Calculated properties

formula & system & functional & remark & result \\
\hline
Si$_2$H$_6$ on Si/Ti-terminated Ti$_5$Si$_3$(0001) & - & r2SCAN+rVV10//rev-vdW-DF2 & the same calculation in rev-vdW-DF2 missed its lab check on binding energies; run without spin, with rev-vdW-DF2's change with spin added; the program warned about an electronic state & ΔG of adsorption at 200 °C and a pressure of 10 Pa, harmonic adsorbate model -1.45 eV; ΔG of adsorption at 300 °C and a pressure of 10 Pa, harmonic adsorbate model -1.20 eV; ΔG of adsorption at 400 °C and a pressure of 10 Pa, harmonic adsorbate model -0.94 eV \\
AlH2Cp adsorbed on Al-terminated NiAl(100) & - & rev-vdW-DF2 & this method missed its lab check on binding energies; an adsorbate's ring lies on the surface, and has nearly left its metal & ΔG of adsorption at 200 °C and a pressure of 10 Pa, harmonic adsorbate model -1.92 eV; ΔG of adsorption at 300 °C and a pressure of 10 Pa, harmonic adsorbate model -1.60 eV; ΔG of adsorption at 400 °C and a pressure of 10 Pa, harmonic adsorbate model -1.27 eV \\
Al(N(CH3)2)2(CH3) adsorbed on Al-terminated D023-ZrAl3(110) & - & RPBE//rev-vdW-DF2 & the same calculation in rev-vdW-DF2 missed its lab check on binding energies & ΔG of adsorption at 200 °C and a pressure of 10 Pa, harmonic adsorbate model 0.33 eV; ΔG of adsorption at 300 °C and a pressure of 10 Pa, harmonic adsorbate model 0.66 eV; ΔG of adsorption at 400 °C and a pressure of 10 Pa, harmonic adsorbate model 0.99 eV \\
Al(iPr-amd)Cl$_2$ on the Al/Co-terminated CoAl(110) surface & iPr-amd: N,N'-diisopropylacetamidinate & optB88-vdW//rev-vdW-DF2 & the same calculation in rev-vdW-DF2 missed its lab check on binding energies; the program warned about an electronic state & ΔG of adsorption at 200 °C and a pressure of 10 Pa, harmonic adsorbate model -0.03 eV; ΔG of adsorption at 300 °C and a pressure of 10 Pa, harmonic adsorbate model 0.30 eV \\